An oxygen vacancy defect in rutile (TiO2) (charge 0, spin 1, about C1 symmetry, nucleus: Ti with 6 O at 2.00 to 2.03 Å, with the most spin) was studied in r2SCAN on HSE06 geometries (remark: hardly checked against measurements for such a metal; the orbital term is left out, and may be large; in a test radical the isotropic part was over 25% off the all-electron value), where its A_dip(⁴⁷Ti) (A∥ = A_iso + 2A_dip) equals 4.05 MHz.
Within PBEsol on HSE06 geometries, a titanium interstitial defect in 4H-SiC in P63mc (4H polytype, charge 0, spin 1, about Cs symmetry, nucleus: Ti with 6 C at 2.13 to 2.36 Å and 6 Si at 2.20 to 2.46 Å, part of the defect and with the most spin) (remark: transition-metal guests' couplings missed their lab check; the ground state is unsure; the orbital term is left out, and may be large) is found to have an A_dip(⁴⁷Ti) (A∥ = A_iso + 2A_dip) of -2.61 MHz.
Ti on Hf's site in monoclinic HfO2 in P21/c (charge +1, spin 1/2, about C1 symmetry, nucleus: Ti with 7 O at 1.88 to 2.24 Å, part of the defect, 2.07 Å from the atom with the most spin) was studied in DD-PBE0 on HSE06 geometries (remark: transition-metal guests' couplings missed their lab check; the orbital term is left out, and may be large), where its A_dip(⁴⁷Ti) (A∥ = A_iso + 2A_dip) equals -0.27 MHz.
A titanium interstitial defect in beta-Si3N4 in P63/m (charge +1, spin 3/2, about S6 symmetry, nucleus: Ti with 6 N at 2.43 Å, part of the defect and with the most spin) was studied in PBEsol on HSE06 geometries (remark: transition-metal guests' couplings missed their lab check; the orbital term is left out, and may be large), where its A_dip(⁴⁷Ti) (A∥ = A_iso + 2A_dip) equals -1.78 MHz.